DFT results

clean (0001) surface of cobalt, surface Co atom (bonded to 9 Co, and to 2 C of the adsorbate; 0.2 Å above the adsorbate-free surface's top heavy atom) beside intact adsorbed acetylacetone (enol), surface coverage 1.19 nm⁻²
functional: RPBE ΔSCF on r²SCAN+rVV10 geometries
remark: its lab check passed, but had no case like this; its calibration, in a metal, may not carry over; about the mean of a spin-split line
Co 2p3/2 BE (vs. E_F, one-point calibration to experiment): 778.23 eV